Q: What does r²SCAN+rVV10 give for Fe5Sn in P-3m1?
A: The crystallographic density Dx is 8.48 g/cm3, the E_hull (compound itself excluded from the hull) is 32 meV/atom, the cohesive energy of the solid is 4.65 eV atom⁻¹ and the N(EF) is 0.54 per eV per atom.

Task: estimate the r²SCAN+rVV10 result for K6PbSe4 in P63mc.
Answer: crystallographic density Dx 3.27 g/cm3, E_hull (compound itself excluded from the hull) 3 meV/atom and cohesive energy of the solid 2.96 eV atom⁻¹

Q: What does DFT-r2SCAN give for cubic ZrWTc2 in Fm-3m, No. 225?
A: The crystallographic density Dx is 12.10 g/cm3, the E_hull (compound itself excluded from the hull) is -39 meV/atom, the cohesive energy of the solid is 6.85 eV atom⁻¹ and the N(EF) is 0.28 per eV per atom.

Q: What does DFT-r2SCAN give for Sc3MgN in Pm-3m?
A: The crystallographic density Dx is 3.13 g/cm3, the E_hull (compound itself excluded from the hull) is -4 meV/atom, the cohesive energy of the solid is 4.62 eV atom⁻¹ and the N(EF) is 0.77 per eV per atom.

Measurements on Li (Im-3m) find a density of 0.534 g/cm³ (at STP).
Task: estimate the optB86b-vdW result for 9R lithium metal.
Answer: crystallographic density Dx 0.57 g/cm3, E_hull (compound itself excluded from the hull) -1 meV/atom and N(EF) 0.51 per eV per atom

Task: estimate the r²SCAN+rVV10 result for Mg3Nb2O8 in C2/m.
Answer: crystallographic density Dx 4.04 g/cm3, E_hull (compound itself excluded from the hull) 204 meV/atom and cohesive energy of the solid 6.06 eV atom⁻¹

Q: What does DFT-r2SCAN give for trigonal ZrTiAs2 in P-3m1, No. 164?
A: The crystallographic density Dx is 6.22 g/cm3, the E_hull (compound itself excluded from the hull) is 44 meV/atom, the cohesive energy of the solid is 5.17 eV atom⁻¹ and the N(EF) is 0.69 per eV per atom.

Task: estimate the r²SCAN+rVV10 result for Mg2SnSiP4 in I-4.
Answer: crystallographic density Dx 2.92 g/cm3, E_hull (compound itself excluded from the hull) 4 meV/atom and cohesive energy of the solid 3.72 eV atom⁻¹

Q: What does DFT-r2SCAN give for orthorhombic Pd3InSn in Cmcm, No. 63?
A: The crystallographic density Dx is 10.70 g/cm3, the E_hull (compound itself excluded from the hull) is 62 meV/atom, the cohesive energy of the solid is 4.08 eV atom⁻¹ and the N(EF) is 0.36 per eV per atom.

Task: estimate the DFT-r2SCAN result for Ba2DyReO6 in Fm-3m.
Answer: crystallographic density Dx 8.12 g/cm3, E_hull (compound itself excluded from the hull) -27 meV/atom and N(EF) 0.41 per eV per atom

Experiment gives BaAg2GeS4 (I-42m) a density of 4.898 g/cm³ (tetragonal, calculated from X-ray cell).
Q: What does r²SCAN+rVV10 give for tetragonal BaAg2GeS4 in I-42m, No. 121?
A: The crystallographic density Dx is 4.95 g/cm3, the E_hull (compound itself excluded from the hull) is -31 meV/atom and the cohesive energy of the solid is 4.05 eV atom⁻¹.

When Tl4SnSe3 (tetragonal, P4/ncc) is measured, the density is 8.25 g/cm³ (experimental density).
Task: estimate the r²SCAN+rVV10 result for tetragonal Tl4SnSe3 in I4/mcm, No. 140.
Answer: crystallographic density Dx 8.77 g/cm3, E_hull (compound itself excluded from the hull) 35 meV/atom, cohesive energy of the solid 3.03 eV atom⁻¹ and N(EF) 0.00 per eV per atom